Calculated properties

Cu2TlGaSe4 (space group I-4, #82) by PBEsol -> formation energy per atom -0.33 eV/atom
Sr2LiO2Br (space group R-3m, #166) by r²SCAN (remark: doubtful) -> reciprocal of the direction-averaged inverse hole effective mass 3.631 m_0